According to r²SCAN on HSE06 geometries, Hf on Zr's site next to Ta on Zr's site in monoclinic ZrO2 (space group P21/c) (charge 0, spin 1/2, about C1 symmetry, nucleus: Zr with 7 O at 2.05 to 2.29 Å, 3.44 Å from the atom with the most spin) (remark: not checked against measurements) has a quadrupole coupling eQVzz/h of ⁹¹Zr of -22.1 MHz.
According to r²SCAN on HSE06 geometries, Sc on Hf's site next to Zr on Hf's site in monoclinic HfO2 (space group P21/c) (charge 0, spin 1/2, about C1 symmetry, nucleus: Zr with 7 O at 2.02 to 2.28 Å, part of the defect, 3.77 Å from the atom with the most spin) has a quadrupole coupling eQVzz/h of ⁹¹Zr of -23.3 MHz and a net spin on the atom (in its Voronoi cell) of -0.002 electrons.
According to PBEsol on HSE06 geometries, Al on Zr's site next to F on O's site in HfZrO4 (space group Pc) (polar orthorhombic phase, Hf and Zr in alternate (001) planes, charge +1, spin 1/2, on the O site with 2 Hf and 1 Zr at a mean 2.11 Å, about C1 symmetry, nucleus: Zr with 7 O at 2.08 to 2.26 Å, 3.6 Å from the atom with the most spin) (remark: a lower, rearranged state exists) has a quadrupole coupling eQVzz/h of ⁹¹Zr of -15.5 MHz and a net spin on the atom (in its Voronoi cell) of 0.000 electrons.
According to r²SCAN on HSE06 geometries, the complex formed by an O-site vacancy and an Al substitutional on Si in zircon (ZrSiO$_4$) (charge +2, spin 1/2, about C1 symmetry, nucleus: Zr with 8 O at 2.13 to 2.32 Å, 4.73 Å from the atom with the most spin) has a quadrupole coupling eQVzz/h of ⁹¹Zr of -24.0 MHz and a net spin on the atom (in its Voronoi cell) of 0.001 electrons.